DFT results

formula  space group  system  measured  method  remark  result
BaPbTi2O6  #38  pressure: 3 GPa  -  PBEsol+U  doubtful  hole mass (harmonic mean over directions) 0.882 m_e
monoclinic In2Ge2O7  -  +3.6% biaxial strain in (010), no Poisson relaxation  -  PBE  doubtful  hole mass (harmonic mean over directions) 0.944 m_e
hexagonal Ge2Sb2Te5  -  -  -  rev-vdW-DF2  doubtful: the gap is so narrow that the bands may be inverted  hole mass (harmonic mean over directions) 0.040 m_e
Al8P3As5  #160  (0001) biaxial strain, ε = -1%  -  PBEsol  -  hole mass (harmonic mean over directions) 0.351 m_e; energy relative to the unstrained cell 2.422 meV/atom; mean in-plane stress, positive in tension -1.735 GPa
YScGa4N6  Cm  +2.4% biaxial strain in the (001) plane, other dimensions held  -  GLLB-SC  -  hole mass (harmonic mean over directions) 1.915 m_e
W2Se3Te  #44  -  -  PBE  doubtful  hole mass (harmonic mean over directions) 0.887 m_e
Zn5S3Se2  R3m  -  -  LDA  -  hole mass (harmonic mean over directions) 0.334 m_e
InGaS2  #160  -  -  PBEsol+D3(BJ)  -  hole mass (harmonic mean over directions) 0.268 m_e; shear modulus (Hill average) 24.74 GPa; Young's modulus (Hill average) 61.77 GPa; elastic constant C11 96.57 GPa; elastic constant C12 30.93 GPa
In2AlPAs2  #8  pressure: 8 GPa  -  PBE+D3(BJ)  -  hole mass (harmonic mean over directions) 0.185 m_e
InGaAlN3  #156  (0001) biaxial strain, ε = +2.25%  -  r2SCAN  -  hole mass (harmonic mean over directions) 0.599 m_e
ZrSnS3Se  P3m1  +0.75% biaxial strain in the (0001) plane  -  r²SCAN+rVV10  -  hole mass (harmonic mean over directions) 0.346 m_e
Tl2Au2SnS4  #72  -  -  LDA  -  hole mass (harmonic mean over directions) 0.980 m_e
In2PI  #160  pressure: 0.5 GPa  -  PBE+D3  -  hole mass (harmonic mean over directions) 0.424 m_e
Pb5STe4  #139  (001) biaxial strain, ε = +1%  -  PBEsol  -  hole mass (harmonic mean over directions) 0.118 m_e; energy relative to the unstrained cell 2.445 meV/atom; mean in-plane stress, positive in tension 1.217 GPa
Cu2Se  #224  pressure: 1.5 GPa  Cu2Se (phase not stated) at ambient pressure: hole mass 0.5 m_e (300 K)  r2SCAN  doubtful  hole mass (harmonic mean over directions) 0.717 m_e
hexagonal Gd2O3  #164  -  -  PBEsol  -  hole mass (harmonic mean over directions) 1.004 m_e; largest spin moment on one atom 6.778 μB